Calculated properties

1. CH2NC(CH3)NC(ads) → CHNC(CH3)NC(ads) + H(ads) on the Ru(10-15) surface: rev-vdW-DF2 (remark: this method missed its lab check) activation barrier from the adsorbed reactant 0.61 eV
2. the reaction MoH2* → MoH* + H* on Mo(321): optB88-vdW//rev-vdW-DF2 (remark: the same calculation in rev-vdW-DF2 missed its lab check) activation barrier from the adsorbed reactant 0.18 eV